Calculated properties

Q: What does PBE+D3(BJ) give for HfSSe (space group #156)?
A: The stiffness matrix element C33 is 44.37 GPa and the stiffness matrix element C44 is 12.61 GPa.

Task: estimate the r²SCAN result for ScYN$_2$ (space group #123) (on the lattice of ScInN2).
Answer: stiffness matrix element C33 509.3 GPa and stiffness matrix element C44 153.6 GPa

Q: What does PBE give for Cu$_2$AlGaO$_4$ (space group #164)?
A: The stiffness matrix element C33 is 485.6 GPa, the stiffness matrix element C44 is 33.81 GPa, the polycrystalline Poisson's ratio ν (Hill average) is 0.313, the longitudinal wave velocity of the polycrystalline aggregate is 6.728 km/s, the polycrystalline transverse sound velocity is 3.509 km/s and the Debye temperature derived from elastic moduli is 528.1 K.

When Ga0.5Al0.5Sb (alloy, F-43m) is measured, the Knoop hardness is 335 kgf/mm² (polycrystal).
Task: estimate the PBE result for ordered Ga$_{0.5}$Al$_{0.5}$Sb (space group #115).
Answer: stiffness matrix element C33 74.42 GPa, stiffness matrix element C44 36.16 GPa, polycrystalline Poisson's ratio ν (Hill average) 0.245, hardness (Vickers, empirical estimate) 4.385 GPa, longitudinal wave velocity of the polycrystalline aggregate 4.283 km/s and polycrystalline transverse sound velocity 2.490 km/s

Task: estimate the PBE result for BaPd$_2$Bi$_2$ (space group #123).
Answer: stiffness matrix element C33 76.39 GPa, stiffness matrix element C44 14.53 GPa, polycrystalline Poisson's ratio ν (Hill average) 0.334, longitudinal wave velocity of the polycrystalline aggregate 2.852 km/s, polycrystalline transverse sound velocity 1.423 km/s and Debye temperature derived from elastic moduli 154.3 K

Q: What does PBEsol give for ordered Ga$_{0.5}$Al$_{0.5}$As (space group #156)?
A: The stiffness matrix element C33 is 150.6 GPa, the stiffness matrix element C44 is 32.26 GPa, the polycrystalline Poisson's ratio ν (Hill average) is 0.262, the hardness (Vickers, empirical estimate) is 6.050 GPa, the longitudinal wave velocity of the polycrystalline aggregate is 5.254 km/s and the polycrystalline transverse sound velocity is 2.985 km/s.

Q: What does PBEsol give for ordered Mg$_{0.5}$Zn$_{0.5}$S (space group #115)?
A: The stiffness matrix element C33 is 90.48 GPa, the stiffness matrix element C44 is 32.82 GPa, the polycrystalline Poisson's ratio ν (Hill average) is 0.341, the longitudinal wave velocity of the polycrystalline aggregate is 5.708 km/s, the polycrystalline transverse sound velocity is 2.806 km/s and the Debye temperature derived from elastic moduli is 340.9 K.

Q: What does PBEsol give for Zn2STe (space group R3m)?
A: The stiffness matrix element C33 is 115.7 GPa, the stiffness matrix element C44 is 23.20 GPa, the polycrystalline Poisson's ratio ν (Hill average) is 0.302, the longitudinal wave velocity of the polycrystalline aggregate is 4.327 km/s, the polycrystalline transverse sound velocity is 2.303 km/s and the Debye temperature derived from elastic moduli is 267.6 K.